Calculated properties

crystal  space group  case  functional  remark  result
Cs2SrMgBr6  No. 225  La_Sr defect, 14.3% La doping  r²SCAN  -  lattice parameter a 11.32 angstrom; mean dopant-site bond length (CN = 6) 3.007 angstrom; volume change per atom 0.127 %
Mg4PdBi  No. 15  Bi_Mg^{×} defect (4-fold site), periodic cell with 24 atoms  r²SCAN  -  maximum host-atom displacement 0.636 angstrom
Ba8Mg  No. 139  (101) surface, slab thickness = 9.0 Å  BEEF-vdW  doubtful: it includes the strain energy of another functional's geometry  surface energy γ 0.37 J/m^2
V6MoAl  No. 200  Vac_Al^{×} defect, supercell size: 32 atoms, reference: pure elements  mBEEF  doubtful: it includes the strain energy of another functional's geometry  energy of formation 4.39 eV
Ba2Pt2Al  No. 166  (10-11) surface, slab thickness = 15.0 Å  MS0  -  calculated energy gap 0.00 eV
Ba3Sc4O9  No. 166  -  mBJ  -  calculated energy gap 4.69 eV
Sc5Co2Au  No. 69  Au_Sc^{×} defect (site 3 of 3), periodic cell with 32 atoms  GAM  -  density of states N(E) averaged over approximately E_F ± 0.4 eV 1.039 states/eV per atom
GaSe  -  Bi_Se defect in a sheet, on 1 of 18 sublattice sites  mBEEF  -  calculated largest eigenvalue gap in the neighborhood of the Fermi level 1.997 eV; calculated energy gap between occupied and unoccupied states 0.000 eV
Sr2Pd3InGe4  C222  Si substituting for Ge (site 2 of 3), 1 in 12  r2SCAN+SOC  doubtful: it includes the strain energy of another functional's geometry  substitution energy E_sub -0.06 eV
Zn5In2Te4Se4  No. 5  -  HSE  -  calculated energy gap 1.37 eV
CaRhSiN  No. 129  (100) surface, slab thickness = 3.9 Å  r²SCAN  -  IP 3.45 eV
ordered Sc2Se2Te0.5S0.5  No. 12  -  rev-vdW-DF2  -  calculated energy gap 0.97 eV
B3N2As  No. 156  -  GFN1-xTB (tight binding)  -  density of states N(E) averaged over approximately E_F ± 0.4 eV 0.068 states/eV per atom
Li3NbO4  No. 31  (110) surface, slab thickness = 8.5 Å  HISS  -  electron affinity (EA) 0.84 eV
Pd12Bi11AsSb4  No. 1  -  MS-B86bl  -  density of states N(E) averaged over approximately E_F ± 0.4 eV 0.462 states/eV per atom
Zn3V2O8  Cmce  As substituting for O (4-fold site), 1 in 16  LDA  doubtful: it includes the strain energy of another functional's geometry  substitution energy E_sub 6.17 eV